We ran r²SCAN + T-matrix and Boltzmann transport on the Al_C defect in 4H-SiC (4H polytype, hexagonal (h) C site, charge +1, 2 unpaired electrons, no free-carrier scattering, 1e20 defects/cm³, averaged over directions) (remark: this method missed its lab check on dopants that give free carriers; the defect's scattering is probably a little low; leaves out scattering by the defect's spin or reorientation) and found that its κ_lat(200 K) is 261 W/mK, its κ_lat(400 K) is 118 W/mK and its κ_lat(600 K) is 81.6 W/mK.